The (101) surface of Ta2W3 (P4/mmm) (12.5 Å film) was studied in PET-OMAD-S (machine-learned potential), where its surface energy σ equals 3.7 J m⁻². Within GGA-PBEsol, the (100) NaAcPb₂S₄ surface (I4/mmm) (t_film = 8.9 Å) is found to have a surface energy σ of 0.4 J m⁻². the (0001) NbCo₃ surface (R3̄m) (t_film = 8.2 Å) was studied in SevenNet-l3i5 (machine-learned potential), where its surface energy σ equals 1.8 J m⁻². the (001) Sr₈N₄O surface (F4̄3m) (t_film = 16.2 Å) was studied in MACE-MPA-0+D3(BJ) (machine-learned potential), where its surface energy σ equals 0.5 J m⁻². the (0001) Ta₃S₄ surface (P6₃/m) (t_film = 5.0 Å) was studied in GGA-PBEsol, where its surface energy σ equals 1.2 J m⁻². the (100) Mg₃Hf₂TiN₆ surface (C2/m) (t_film = 13.2 Å) was studied in HSEsol (remark: doubtful: it includes the strain energy of another functional's geometry), where its surface energy σ equals 1.3 J m⁻². the (112̄0) Ca₂LuSbO₆ surface (R3̄) (t_film = 8.6 Å) was studied in MACE-MPA-0 (machine-learned potential), where its surface energy σ equals 1.2 J m⁻². Within r²SCAN, the (100) surface of Na2TlNbO4 (I-42m) (5.9 Å film) (remark: doubtful: it includes the strain energy of another functional's geometry) is found to have a surface energy σ of 0.5 J m⁻². Within GGA-PBEsol, the (11-20) surface of ScAlN2 (P3m1) (5.0 Å film) is found to have a surface energy σ of 1.8 J m⁻². Within r²SCAN, the (100) In₂Te surface (C2/m) (t_film = 12.5 Å) (remark: doubtful: it includes the strain energy of another functional's geometry) is found to have a surface energy σ of 0.3 J m⁻². Within HSE, the (110) surface of Sr2SiO4 (P21/m) (7.7 Å film) is found to have a surface energy σ of 1.0 J m⁻². Within rMS-RPBEl, the (112̄0) LaIrNi₂ surface (R3m) (t_film = 8.4 Å) (remark: doubtful: it includes the strain energy of another functional's geometry) is found to have a surface energy σ of 1.7 J m⁻². the (010) LaCrS₃ surface (Pnma) (t_film = 7.5 Å) was studied in PET-OMat-S (machine-learned potential), where its surface energy σ equals 0.7 J m⁻². The (001) surface of RuRh5Al6 (Immm) (12.6 Å film) was studied in HSE03 (remark: doubtful: it includes the strain energy of another functional's geometry), where its surface energy σ equals 2.3 J m⁻². Within PET-OMat-S (machine-learned potential), the (112̄0) CoAgAl₂ surface (P3̄m1) (t_film = 8.5 Å) is found to have a surface energy σ of 1.3 J m⁻². the (100) Tc₂P₃ surface (C2/m) (t_film = 20.4 Å) was studied in MACE-MPA-0 (machine-learned potential), where its surface energy σ equals 1.0 J m⁻².